Simulation summary

Crystal; Space group; Case; Method; Remark; Result
YMgZn11; P1; far pair; vdW-DF; -; N(E) within ~0.4 eV of EF 0.241 states/eV per atom
Ge2SnTe4(110); C2/m; 15.5 Å thick film; r²SCAN; -; N(E) within ~0.2 eV of EF 0.306 states/eV per atom
K4ZnCdPbSn; Cm; -; PBEsol+D3; doubtful: it includes the strain energy of another functional's geometry; formation energy referenced to the Amm2 phases of K4Zn2PbSn and K4Cd2PbSn 1.293 meV per atom
Au2InSn(11-20); R3m; 4.0 Å thick film; GGA-PBEsol; -; electron work function 4.34 eV
Ti2CuAl3; P63/mmc; (10-10) surface, 4.4 Å film; r²SCAN+D3(BJ); doubtful: it includes the strain energy of another functional's geometry; surface energy σ 2.12 J/m2
C15 TiCo2; Fd-3m; Ga_Ti defect, 1 out of 8; SevenNet-0 (machine-learned potential); -; substitutional energy 0.82 eV
Ca3RhIn3Ge2; P-62m; (10-10) surface, 19.0 Å film; r²SCAN; -; theoretical band gap 0.00 eV
In8P3As5; R3m; V_In^{0} defect (site 5 of 8), 48-atom supercell, referenced to the pure elements; r²SCAN; -; energy of formation 4.03 eV
KRb2MoSe4; I-42m; -; MACE-MPA-0 (machine-learned potential); -; atomic volume 35.6 Å^3/atom
TiNbGaC; P-3m1; Nb_Ga^{0} defect, 32-atom host supercell; OFR2; -; N(E) within ~0.4 eV of EF 0.453 states/eV per atom
SrCaCo4Ga3B; C2; -; GGA-PBEsol; -; E_form -0.24 eV/atom
L12 MnPt3; Pm-3m; Ga substituting for Mn, 1 in 8; GGA-PBEsol; -; "N(E) within ~0.4 eV of EF 0.775 states/eV per atom; spin polarization near the Fermi level 31.01 %; total spin magnetic moment of the cell 28.91 Bohr magnetons; maximum local spin moment 3.668 Bohr magnetons"